- clean Ru(0001), C atom (in CH3Al; bonded to 3 H and Al) of reacted AlHMe2 (split into CH4Al (on Ru) and CH3 (on Ru)), coverage 0.99 per nm²: RPBE ΔSCF on r²SCAN+rVV10 geometries (remark: its lab check passed, but had no case like this; other products may be lower) C 1s core-level binding energy relative to E_F (calibrated against one experimental peak) 283.45 eV
- NiAl(110) (clean surface), C atom (bonded to 2 H and 2 C) of intact adsorbed EtCOOH, coverage 1.08 per nm²: r²SCAN ΔSCF on r²SCAN+rVV10 geometries (remark: its lab check passed, but had no case like this; the hole is probably overscreened in this small cell; a charge-transfer final state, so the main line may lie higher) C 1s core-level binding energy relative to E_F (calibrated against one experimental peak) 286.40 eV
- clean NiSi(010) (Pnma setting, b the shortest axis), C atom (bonded to H and 2 C) of intact adsorbed benzene, coverage 0.89 per nm²: r²SCAN ΔSCF on r²SCAN+rVV10 geometries (remark: its lab check passed, but had no case like this; the thin slab distorts; the surface is metastable, as it has a lower form) C 1s core-level binding energy relative to E_F (calibrated against one experimental peak) 284.08 eV
- am-InGaZnO4 with a surface OH concentration of 6.9 per nm², C atom (bonded to 2 H, O and C; one of 4 alike) of intact adsorbed Si(OEt)4, coverage 0.86 per nm²: HSE06 ΔSCF on r²SCAN+rVV10 geometries (remark: its lab check passed, but had no case like this; one small patch, and a learned potential made the glass; the surface is metastable, as it has a lower form; partly dissociated, with a bond stretched by over 18%; a bond of the surface opens) C 1s core-electron binding energy (CEBE) from the adsorbate-free substrate's vacuum level on a scale anchored to one measured line 291.03 eV
- HfO2(-111) (monoclinic, hydroxylated, 2.3 terminal OH nm⁻² + 2.3 bridging OH nm⁻²), C atom (in C9H17HfN2O3; bonded to 3 H and N; one of 3 alike) of the adsorbed product of the step O-Hf(C5H5)(NMe2)2* + O3 → O-Hf(C5H5)(NMe2)(NMeCH2-OOOH)* (earlier: HfCp(NMe2)3 binds at O-H and loses NMe2 as HNMe2), coverage 0.76 per nm²: PBEsol ΔSCF on r²SCAN+rVV10 geometries (remark: its lab check passed, but had no case like this; the product may have lower forms) C 1s core-electron binding energy (CEBE) from the adsorbate-free substrate's vacuum level on a scale anchored to one measured line 290.19 eV
- bare Si(100), with buckled dimers (p(2×2)), C atom (in C4H10AlO; bonded to 3 H and C; one of 2 alike) of reacted AlMe2(OiPr) (split into C4H10AlO (on Si) and CH3 (on Si)), coverage 0.85 per nm²: HSE06 ΔSCF on r²SCAN+rVV10 geometries (remark: its lab check passed, but had no case like this; other products may be lower) C 1s core-electron binding energy (CEBE) from the adsorbate-free substrate's vacuum level on a scale anchored to one measured line 290.41 eV
- Si0.5Ge0.5(100)-(2×1), with one H on each dimer atom, C atom (in C7H7O; bonded to H and 2 C; one of 5 alike) of reacted benzaldehyde (turned into C7H7O (with H from the slab, on Si)), coverage 0.82 per nm²: r²SCAN ΔSCF on r²SCAN+rVV10 geometries (remark: its lab check passed, but had no case like this; one random arrangement of the alloy; other products may be lower) C 1s core-electron binding energy (CEBE) from the adsorbate-free substrate's vacuum level on a scale anchored to one measured line 289.21 eV
- gaseous (benzene)(1,3-cyclohexadiene)ruthenium (Ru(C6H6)(chd)), C atom (bonded to H, 2 C and Ru; C-C 1.41 to 1.42 Å, C-Ru 2.24 Å; one of 6 alike), isolated molecule: r²SCAN ΔSCF on r²SCAN+rVV10 geometries (remark: its lab check passed, but lacked some of these elements) C 1s binding energy (referenced to the vacuum level, calibrated to one measured line) 290.29 eV, carbon 1s core-electron binding energy shift (ΔCEBE) from C bonded to 4 H in gaseous CH4 -0.55 eV, initial-state contribution to the carbon 1s chemical shift from carbon with 4 bonded hydrogen neighbours in CH4 vapour 1.26 eV, screening contribution to the C 1s binding energy shift with respect to C bound to 4 H atoms in gaseous CH4 -1.81 eV